Computed values

formula & symmetry & system & theory & remark & result & measured \\
\hline
MgBa$_{5}$(110) surface & P4/mmm, No. 123 & 9.2 Å thick layer & HISS & - & calculated E$_{gap}$ 0.00 eV & - \\
AlAu$_{2}$ & Cmc2$_{1}$, No. 36 & - & HSE06 & - & DOS near E$_{F}$ (about ±0.4 eV) 0.141 states/eV per atom & - \\
Ti2Pd5 & C2/c & - & SevenNet-0 (machine-learned potential) & without LO-TO splitting & highest optical phonon frequency at Γ 214 cm^-1 & - \\
Ag$_{3}$Ni$_{5}$ & Cmmm, No. 65 & - & PBEsol & - & DOS near E$_{F}$ (about ±0.4 eV) 1.468 states/eV per atom; spin polarisation near the Fermi level -45.42 %; highest spin magnetic moment among all atomic sites 0.481 μ_B; E$_{MAE}$ (easy axis > 0) 0.023 meV atom⁻¹; E$_{MCA}$/V (easy axis positive) 0.291 MJ/m³; μ$_{orb}$ of the most magnetic element 0.051 μ_B & - \\
ScZrTe & P4/nmm & (100) surface, 12.2 Å film & HISS & - & vacuum work function 3.38 eV & - \\
Pt$_{3}$RhSb$_{8}$(0001) surface & R-3, No. 148 & 3.7 Å thick layer & r²SCAN & - & surface energy σ 0.67 J m-2 & - \\
SnZnKCs & Amm2, No. 38 & neutral Cs-on-K antisite defect, vs. pure elements, 32 atoms/cell & r2SCAN+D3(BJ) & - & formation energy E$_{f}$ -0.14 eV & - \\
TcRb$_{2}$Cl$_{2}$I$_{4}$ & C2/m, No. 12 & - & MACE-MPA-0 (machine-learned potential) & - & volume per atom 40.4 Å3/atom & - \\
FeOsBaO$_{6}$ & P312, No. 149 & neutral O self-interstitial, vs. pure elements, 27 atoms/cell & r2SCAN+rVV10 & doubtful: it includes the strain energy of another functional's geometry & formation energy E$_{f}$ 0.93 eV & - \\
Ba$_{2}$PN$_{3}$ & P-1, No. 2 & - & HSE06 & - & lattice parameter along the a axis 5.933 Å; lattice constant b 6.197 Å; unit-cell parameter c 6.944 Å & - \\
InScTe$_{3}$ & Cmc2$_{1}$, No. 36 & freestanding sheet, 1 monolayer & LDA & - & electron affinity (EA) 4.91 eV & - \\
SiSn & P2/m & - & r²SCAN & - & lattice parameter along the a axis 7.392 Å; lattice constant b 4.227 Å; unit-cell parameter c 10.44 Å & - \\
Zn$_{6}$Fe & Fm-3m, No. 225 & substitutional Mn on the Fe site, 1/4 substitution & PBEsol & - & lattice parameter along the a axis 7.339 Å; mean dopant-site bond length (CN = 12) 2.599 Å; volumetric strain based on volume per atom 0.260 % & - \\
BeCN$_{2}$(110) surface & I-42d, No. 122 & 5.4 Å thick layer & LDA & doubtful: it includes the strain energy of another functional's geometry & surface energy σ 0.59 J m-2 & - \\
baddeleyite-type TaNO & - & substitutional Zn on the Ta site, 1/8 substitution & r2SCAN+D3(BJ) & - & substitution energy E$_{sub}$ 8.18 eV & - \\
Sr$_{2}$SiO$_{4}$(100) surface & P2$_{1}$/m, No. 11 & 10.4 Å thick layer & HSE06 & - & average distance from each atom to its closest neighbor 1.852 Å; extent of the slab's atomic coordinates along the surface normal 9.553 Å; shortest interatomic distance d$_{min}$ 1.614 Å & - \\
AgBSe$_{2}$ & P-1, No. 2 & freestanding sheet, 1 monolayer & rVV10 & - & electron affinity (EA) 4.21 eV & - \\
AlMo$_{2}$N & P6$_{3}$/mmc, No. 194 & - & r²SCAN & - & DOS near E$_{F}$ (about ±0.4 eV) 0.614 states/eV per atom & - \\
NpAsS & P4/nmm, No. 129 & - & PBEsol & - & lattice parameter along the a axis 3.803 Å; unit-cell parameter c 7.930 Å & a = 3.883, c = 8.344 Å (ZrSiS type) \\
MoWSe$_{2}$Te$_{2}$ & Cm, No. 8 & freestanding sheet, 3-layer-thick film & HSE06+D3 & - & energy of cleavage 0.35 J m-2 & - \\
Al$_{4}$AgYGe$_{2}$(11-20) surface & R-3m, No. 166 & 6.3 Å thick layer & HISS & - & valence band maximum below the vacuum level 4.23 eV & - \\
L12 GaFe$_{3}$ & Pm-3m, No. 221 & substitutional Ru on the Fe site, 1/24 substitution & PBEsol & - & DOS near E$_{F}$ (about ±0.4 eV) 0.695 states/eV per atom; spin polarisation near the Fermi level -15.51 %; M$_{tot}$ per cell 53.93 μ_B; highest spin magnetic moment among all atomic sites 2.392 μ_B & - \\
Sn$_{3}$AlIr$_{4}$La$_{2}$ & P-4m2, No. 115 & neutral La-site vacancy, 30-atom supercell & PBEsol & - & DOS near E$_{F}$ (about ±0.4 eV) 0.589 states/eV per atom & - \\
WMoNb$_{2}$Se$_{8}$ & Pmm2, No. 25 & - & r2SCAN+rVV10 & - & volume per atom 21.4 Å3/atom & - \\
AlGa$_{3}$P$_{3}$Sb(11-20) surface & R3m, No. 160 & 7.9 Å thick layer & PBEsol+D3(BJ) & - & valence band maximum below the vacuum level 5.02 eV & - \\
IrPt2S6 & C2/m & neutral Pt vacancy, 27-atom cell & r2SCAN+D3(BJ) & - & average nearest-neighbor outward relaxation at the defect site -0.353 Å; displacement d$_{max}$ of the most displaced host atom 2.046 Å & - \\
HfZr2Ti5N4 & Pmm2 & C substituting for N (next to 1 Hf and 5 Ti), 1 in 12 & HSE06 & - & DOS near E$_{F}$ (about ±0.4 eV) 0.362 states/eV per atom & - \\
Hg$_{2}$Mg$_{2}$Te$_{3}$Se & Pm, No. 6 & - & r²SCAN & - & volume per atom 32.7 Å3/atom & - \\
InNiCu$_{2}$ & Cmcm, No. 63 & - & PBEsol & - & DOS near E$_{F}$ (about ±0.4 eV) 0.434 states/eV per atom; ΔH$_{mix}$ relative to Cu$_{3}$In (P63/mmc) and Ni$_{3}$In (P63/mmc) -16.08 meV atom⁻¹ & - \\
SnIn$_{2}$ZnSb$_{4}$(100) surface & I-42m, No. 121 & 16.0 Å thick layer & HSE06 & - & calculated lowest direct band-gap energy E$_{dir}$ 0.824 eV & - \\
NbTaN(10-10) surface & P-3m1, No. 164 & 10.7 Å thick layer & HSE06 & - & calculated E$_{gap}$ 0.00 eV & - \\
ordered Cs$_{0.8}$K$_{0.2}$H(11-20) surface & R-3m, No. 166 & 8.6 Å thick layer & N12-SX & - & electron affinity (EA) 0.83 eV & - \\